Calculated properties

With DFT-LDA, we obtain for BaMg2N2O8 [P-3] (remark: doubtful) a hole mass (harmonic mean over directions) of 3.760 m_e.
With GGA-PBEsol, we obtain for HgS(100) [Pmmn] (6.3 Å film) an electron affinity of 4.85 eV.
Calculations on a neutral V(Au) center (site 2 of 4) in Mg2MnAu9 [P4/mmm] (24-atom cell) with r²SCAN yield a mean outward shift of the defect site's first shell of neighbours of -0.043 Å and a largest shift of a host atom of 0.080 Å.
With HSE, we obtain for a neutral V(N) center (5-fold site) in ScHf6N8 [Fm-3m] (60-atom cell) a density of states within about 0.4 eV of the Fermi level of 0.149 states/eV per atom.
Calculations on VO2 [Cmcm] with HSEsol yield a largest spin moment on one atom of 1.591 μB.
Calculations on a neutral S vacancy in Li2Cu2TiS4 [I-42m] (36-atom cell) with HSE yield a computed widest gap near the Fermi level of 2.278 eV and a computed gap between filled and empty levels of 2.278 eV.
With HSE12s, we obtain for NbW(010) [Amm2] (11.2 Å film) a work function of 3.73 eV.
Calculations on an Al(Hg) center (site 3 of 3) in BeHg3S4 [P1] (1 in 12) with r²SCAN yield a substitution energy of -2.07 eV.
With rev-vdW-DF2, we obtain for a sheet of Hf3TaSe8 [P2/m] (1 layer) a density of states within about 0.2 eV of the Fermi level of 0.296 states/eV per atom.
Calculations on Ca3InN3(0001) [P63/m] (7.5 Å film) with HSE yield a mean distance to the nearest neighbour of 2.239 Å, a distance between the film's outermost nuclei of 5.672 Å and a shortest distance between two atoms of 2.101 Å.
Calculations on the (11-20) surface of Mg4Pd3Au [R-3m] (4.5 Å film) with GGA-PBEsol yield a surface energy of 1.14 J/m².
With r2SCAN+SOC, we obtain for the (010) surface of Si2GeSn [Fmm2] (4.8 Å film, hydrogen-capped) (remark: doubtful: it includes the strain energy of another functional's geometry) a surface energy relative to the bulk and H2 molecules of 0.298 J/m².
With r2SCAN+D3(BJ), we obtain for a sheet of ordered Sn0.6Ge0.4SSe [Cm] (2 layers) (remark: doubtful) an ionization potential of 5.93 eV.
Calculations on ZrVGe(001) [I4/mmm] (14.4 Å film) with HSE yield a work function of 2.94 eV.
Calculations on YWO4(010) [C2/c] (5.5 Å film) with HISS (remark: doubtful: it includes the strain energy of another functional's geometry) yield a surface energy of 0.85 J/m².
With r2SCAN+D3(BJ), we obtain for ordered Sb2Se2Te0.5S0.5 [C2/m] a volume of 27.5 Å³ per atom.
Calculations on a neutral V(Se) center in AgPbSeF [P4/nmm] (32-atom cell, from the pure elements) with HSE (remark: doubtful: it includes the strain energy of another functional's geometry) yield a formation energy of 2.03 eV.
Calculations on a Tl(Sn) center in La5Sn2O12 [C2/m] (1 in 4) with vdW-DF2 yield a density of states within about 0.4 eV of the Fermi level of 0.955 states/eV per atom.
Calculations on Hf3IrAu2Al3 [P-62m] with HISS yield a density of states within about 0.2 eV of the Fermi level of 0.340 states/eV per atom.
With r²SCAN, we obtain for W3Ge [Pm-3n] a density of states within about 0.4 eV of the Fermi level of 0.438 states/eV per atom.
Calculations on the (100) surface of In2Al3P2As3 [Imm2] (4.1 Å film) with GGA-PBEsol yield an electron affinity of 3.78 eV.
Calculations on Al5BN3As3 [P3m1] with HSE yield a density of states within about 0.4 eV of the Fermi level of 0.057 states/eV per atom.
With HSE, we obtain for a neutral V(N) center (next to 1 Cu) in La3CuN3 [P4/mmm] (28-atom cell) a density of states within about 0.4 eV of the Fermi level of 0.236 states/eV per atom.
Calculations on Sc2ZrN3 [Immm] with MS-B86bl (remark: doubtful: it includes the strain energy of another functional's geometry) yield a formation energy of -1.83 eV per atom.
Calculations on a neutral V(Te) center (4-fold site) in RhAgTe4 [P2/m] (24-atom cell) with HSE yield a density of states within about 0.4 eV of the Fermi level of 0.274 states/eV per atom.
Calculations on Sc3PdNi2(110) [P4/mmm] (8.9 Å film) with r²SCAN yield a computed band gap of 0.00 eV.
Calculations on a Cd(Sc) center (site 1 of 2) in Lu3ScO6 [R-3] (1 in 4) with TM yield a net spin moment of the cell of 1 μB and a largest spin moment on one atom of 0.091 μB.
Calculations on Cs2Rb4Au6SbAs3 [Pm] with PET-MAD-S 1.6 (machine-learned potential) yield a bulk modulus of 21 GPa.
Calculations on Hf4PdCu(110) [P4/mmm] (6.7 Å film) with r2SCAN+D3(BJ)-ATM yield a surface energy of 2.21 J/m².
With OFR2, we obtain for a neutral Si vacancy (site 3 of 6) in GeSi3 [P3m1] (32-atom cell, Ge-rich) a formation energy of 3.29 eV.
With AM05, we obtain for a Ru(Ir) center in ZrTaIr2 [P4/mmm] (1 in 16) (remark: doubtful: it includes the strain energy of another functional's geometry) a substitution energy of 0.62 eV.
With MACE-MPA-0 (machine-learned potential), we obtain for MgAg2GeO4 [I-4] (remark: doubtful: the cell is unstable against strain in DFT) an elastic constant C11 of 90.64 GPa, an elastic constant C12 of 95.39 GPa, an elastic constant C13 of 73.35 GPa, an elastic constant C33 of 94.60 GPa and an elastic constant C44 of 7.69 GPa.